Computed values

pristine monoclinic ZrO2(-111), surface Zr atom (bonded to 6 O and H; 1.4 Å below the adsorbate-free surface's top heavy atom) beside intact adsorbed SiH2(NHtBu)2, adsorbed at a surface density of 0.75 × 10¹⁴ per cm² / r2SCAN ΔSCF on r2SCAN+rVV10 geometries (remark: its lab check passed, but had no case like this; less sure for a transition metal in a compound) / core-level Zr 3d5/2 binding-energy shift (relative to the substrate's own line): 0.00 eV / initial-state part of the Zr 3d5/2 shift (relative to the substrate's own line): -0.01 eV / final-state (screening) part of the Zr 3d5/2 shift (relative to the substrate's own line): 0.01 eV